ωB97M-V//r2SCAN+rVV10 predicts that trimethylgallium adsorbed on a full inhibitor layer of (dimethylamino)trimethylsilane (bound by SiMe3(NMe2) + H* → SiC3H9* + C2H7N; 2.5 per nm²), less one molecule per cell, on amorphous HfO2 surface bearing 6.7 OH groups per nm² (1.19 nm² surface unit cell) (remark: not checked against measurements; one patch of a glass that a learned potential made) has a molecular E_ads, negative for exothermic adsorption of -1.13 eV.
r2SCAN+rVV10 predicts that tricarbonyl(trimethylenemethane)ruthenium adsorbed on a full inhibitor layer of (dimethylamino)trimethylsilane (bound by SiMe3(NMe2) → SiC3H9* + C2H6N*; 0.7 per nm²) on a-SiO2 in the dried state (surface concentration of free OH: 1.4/nm²) with Si sites that are strained and exposed (1.45 nm² surface unit cell) (remark: not checked against measurements; one patch of a glass that a learned potential made; the slab has a lower form) has a molecular E_ads, negative for exothermic adsorption of -0.75 eV.
rev-vdW-DF2//r2SCAN+rVV10 predicts that bis(cyclopentadienyl)dimethylhafnium adsorbed on a full inhibitor layer of acetic acid (bound by AcOH → C2H3O2* + ½ H2; 7.6 per nm²) on bare Ru(0001) surface (1.57 nm² surface unit cell) (remark: not checked against measurements) has a molecular E_ads, negative for exothermic adsorption of -0.40 eV.
r2SCAN+rVV10 gives bis(ethylcyclopentadienyl)ruthenium adsorbed on a full inhibitor layer of butanoic acid (bound by nPrCOOH → C4H7O2* + ½ H2; 5.6 per nm²), less one molecule per cell, on clean (100) surface of TiN (1.78 nm² surface unit cell) (remark: not checked against measurements) a molecular E_ads, negative for exothermic adsorption of -0.75 eV.